First-principles data

Crystal, Symmetry, Functional, Shear modulus G [GPa], Modulus of elasticity in tension [GPa], expt.
tetragonal AlZr4Si, I422, r2SCAN, 74, 183, -
La2MgPtO6, P21/c, r2SCAN, 71, 186, -
rhombohedral Sb4Te2S, R-3m, r2SCAN+D4, 18, 45, -
ScV3O9, C2/c, r2SCAN+rVV10, 22, 54, -
rhombohedral UN (uranium(III) nitride), R-3m, r2SCAN, 92, 237, "UN (Fm-3m): shear modulus = 97 GPa, Young's modulus = 265 GPa"
antifluorite dilithium selenide, -, r2SCAN+rVV10, 29, 68, -
triclinic La5C2Cl9, P-1, r2SCAN, 18, 46, -
Y4Ni3Ir, Pmm2, r2SCAN, 28, 76, -